Calculated properties

[DFT (r2SCAN)] monoclinic ZrO2, C replacing O next to Ga replacing Zr, charge state +3, at the O site coordinated by 3 Zr at 2.05–2.16 Å (remark: such values missed their lab check): defect-induced change in the 1s binding energy of one oxygen atom 3.1 Å from the center of the defect (initial-state model, relative to the perfect crystal) = 0.85 eV, defect-induced change in the 1s binding energy of one oxygen atom 3.4 Å from the center of the defect (initial-state model, relative to the perfect crystal) = 0.53 eV, defect-induced change in the 1s binding energy of one oxygen atom 3.8 Å from the center of the defect (initial-state model, relative to the perfect crystal) = 0.55 eV, defect-induced change in the 1s binding energy of one oxygen atom 3.9 Å from the center of the defect (initial-state model, relative to the perfect crystal) = 0.64 eV, defect-induced change in the 1s binding energy of one oxygen atom 4.0 Å from the center of the defect (initial-state model, relative to the perfect crystal) = 0.46 eV, defect-induced change in the 1s binding energy of one oxygen atom 4.2 Å from the center of the defect (initial-state model, relative to the perfect crystal) = 0.81 eV
[DFT (r2SCAN)] monoclinic HfO2 in P21/c, Sr on Hf's site next to Zr on Hf's site, charge -2 (remark: such values missed their lab check): initial-state O 1s core-level binding-energy shift relative to the perfect crystal (single atom 3.1 Å from the defect center, lower value of the 2 inequivalent sites at that distance) = -0.82 eV, O 1s BE shift vs. defect-free bulk in the initial-state approximation (single atom 3.1 Å from the defect centre, higher-valued of 2 environments at this distance) = -0.45 eV, defect-induced change in the 1s binding energy of one oxygen atom 3.4 Å from the center of the defect (initial-state model, relative to the perfect crystal) = -0.85 eV, defect-induced change in the 1s binding energy of one oxygen atom 3.8 Å from the center of the defect (initial-state model, relative to the perfect crystal) = -0.34 eV, defect-induced change in the 1s binding energy of one oxygen atom 3.9 Å from the center of the defect (initial-state model, relative to the perfect crystal) = -0.78 eV, defect-induced change in the 1s binding energy of one oxygen atom 4.1 Å from the center of the defect (initial-state model, relative to the perfect crystal) = -0.33 eV
[DFT (r2SCAN)] monoclinic Ga2O3, Be replacing Ga next to Hf replacing Ga, Ga site (6 × O, 1.94–2.08 Å) + Ga site (4 × O, 1.84–1.87 Å), q = 0 (remark: such values missed their lab check): defect-induced change in the 1s binding energy of one oxygen atom 0.9 Å from the center of the defect (initial-state model, relative to the perfect crystal) = -0.29 eV, defect-induced change in the 1s binding energy of one oxygen atom 1.9 Å from the center of the defect (initial-state model, relative to the perfect crystal) = -0.43 eV, defect-induced change in the 1s binding energy of one oxygen atom 2.4 Å from the center of the defect (initial-state model, relative to the perfect crystal) = 0.29 eV, defect-induced change in the 1s binding energy of one oxygen atom 2.5 Å from the center of the defect (initial-state model, relative to the perfect crystal) = 0.26 eV, defect-induced change in the 1s binding energy of one oxygen atom 2.8 Å from the center of the defect (initial-state model, relative to the perfect crystal) = -0.67 eV, defect-induced change in the 1s binding energy of one oxygen atom 2.9 Å from the center of the defect (initial-state model, relative to the perfect crystal) = -0.66 eV
[DFT (r2SCAN)] ordered Hf0.5Zr0.5O2 in Pc, Sc replacing Hf next to the H interstitial, polar orthorhombic, layer-by-layer Hf/Zr ordering on (001), defect charge -2 (remark: such values missed their lab check): defect-induced change in the 1s binding energy of one oxygen atom 1.7 Å from the center of the defect (initial-state model, relative to the perfect crystal) = -0.40 eV, defect-induced change in the 1s binding energy of one oxygen atom 1.9 Å from the center of the defect (initial-state model, relative to the perfect crystal) = -0.46 eV, defect-induced change in the 1s binding energy of one oxygen atom 2.2 Å from the center of the defect (initial-state model, relative to the perfect crystal) = -0.32 eV, defect-induced change in the 1s binding energy of one oxygen atom 2.6 Å from the center of the defect (initial-state model, relative to the perfect crystal) = -0.06 eV, defect-induced change in the 1s binding energy of one oxygen atom 2.7 Å from the center of the defect (initial-state model, relative to the perfect crystal) = -0.43 eV, defect-induced change in the 1s binding energy of one oxygen atom 3.1 Å from the center of the defect (initial-state model, relative to the perfect crystal) = -0.17 eV